Calculated properties

Task: estimate the MACE-MPA-0 (machine-learned potential) result for the barium calcium titanium oxide BaCaTi2O6 [P4mm] (biaxial ε∥ = -1.5%, (001) plane).
Answer: volume 13.2 A^3/atom

Task: estimate the LAK result for GaAl2N2Sb [P21] (remark: doubtful: it includes the strain energy of another functional's geometry).
Answer: formation energy -0.52 eV/atom